Calculated properties

compound; space group; system; method; remark; result
Nb4Ru5Zn; P4/mmm; (110) surface, 8.9 Å film; LDA; doubtful; DOS near EF (about ±0.2 eV) 0.640 states/eV per atom
CaFeNiAs2; I-4m2; (100) surface, 4.0 Å film; PBEsol+SOC; not the ground state; workfunction 4.59 eV
Pd2Pt5Y; Pbam; Cu(Pd) center, 1 in 8; mBEEF; -; DOS near EF (about ±0.4 eV) 0.941 states/eV per atom
Co2Si2Y; I4/mmm; (100) surface plane, 7.7 Å film; HISS; -; calculated electronic band gap 0.00 eV
Hf2N4VZr; R3m; (11-20) surface plane, 4.7 Å film; vdW-DF-cx; -; DOS near EF (about ±0.2 eV) 0.430 states/eV per atom
AlCr3Se8Zn2; R-3m; -; MACE-MPA-0 (machine-learned potential); -; "c44 25.42 GPa; highest Γ-point phonon frequency of the simulation cell 309.7 cm⁻¹; νH 0.317; speed of sound (longitudinal, polycrystalline) 4.516 km/s; polycrystalline shear wave velocity 2.336 km/s; Debye characteristic temperature from elastic data 280.7 K"
LiNa2S4Ta; P-42m; Zr(Ta) center, 1 in 4; PBEsol; -; "total spin magnetic moment of the cell 1 Bohr magnetons; largest atomic spin magnetic moment 0.122 Bohr magnetons"
F6GaY; Fm-3m; (001) surface plane, 16.2 Å film; BLYP; -; CBM depth below vacuum 3.52 eV
F4O2Rb2Te; C2/m; (110) surface plane, 10.4 Å film; r2SCAN; -; CBM depth below vacuum 1.97 eV
Bi3InTe4; I4/mmm; (100) surface plane, 9.6 Å film; HSE03; -; DOS near EF (about ±0.2 eV) 0.411 states/eV per atom
Sc4Ni2GaGe4; C2/m; (110) surface, 3.8 Å film; HSE12s; -; calculated electronic band gap 0.00 eV
NiAs-type ScTe; P63/mmc; Ti substituting for Sc, 1 in 18; HSEsol; -; "total spin magnetic moment of the cell 2.21 Bohr magnetons; largest atomic spin magnetic moment 1.591 Bohr magnetons"
Br4CrLi; -; atomically thin sheet; LDA; -; VBM depth below vacuum 6.14 eV
AlO3V; P2_1/m; -; HSE06; not the ground state; formation energy -2.88 eV per atom
TaO2; I41/a; (110) surface, 3.4 Å film; r2SCAN; -; specific surface energy 1.30 J m-2
GeNa2O4Zn; Pc; N(O) center (site 1 of 4), 1 in 16; r²SCAN-L; -; "total spin magnetic moment of the cell 1 Bohr magnetons; largest atomic spin magnetic moment 0.582 Bohr magnetons"